Simulation summary

* otherwise clean pseudomorphic Si0.5Ge0.5(001)-2×1 on Si (−2.0% in-plane strain), reaction BCl2* → BCl* + Cl* (decomposition of an adsorbed fragment; the group's Cl moves to a surface Si atom that is two bonds from its site, and its B atom bonds to a surface Ge atom that is two bonds from its site) at the two atoms of one dimer (Si-BCl2 and Si-Cl), 2.36 nm² surface cell: rev-vdW-DF2//r2SCAN+rVV10 (remark: not checked against measurements; a state with two lone dangling bonds may have a lower, spin-polarized form; one random arrangement of the alloy) reaction energy ΔE 0.07 eV
* SiCl3CH2CHCH2(a) → SiCl2CH2CHCH2(a) + Cl(a) on the Si-terminated (111) face of NiSi2: RPBE//rev-vdW-DF2 (remark: not checked against measurements) reaction energy for separately adsorbed reactants and products -0.69 eV
* reaction IrF* → Ir* + F* on Ir(111) precovered with 3.9 CO per nm², surface cell area 1.03 nm²: rev-vdW-DF2 (remark: this method puts whole depositions too far uphill) reaction energy for separately adsorbed reactants and products 1.39 eV
* amorphous SiO2 with 4.1 OH per nm², reaction O-H* + HfCp(NMe2)3 → O-Hf(C5H5)(NMe2)2* + HNMe2 (HfCp(NMe2)3 = (cyclopentadienyl)tris(dimethylamido)hafnium) at a full inhibitor layer of 2,2,6,6-tetramethyl-3,5-heptanedione (enol) (bound by Hthd + OH* → C11H19O2* + H2O; 1.4 per nm²), less one molecule per cell,, 1.45 nm² cell: HSE06-D3(BJ)//r2SCAN+rVV10 (remark: not checked against measurements; one patch of a glass that a learned potential made; the slab has a lower form) reaction energy with the products still adsorbed, referenced to the separated reactants -1.80 eV, overall reaction energy, separated reactants to separated products -1.68 eV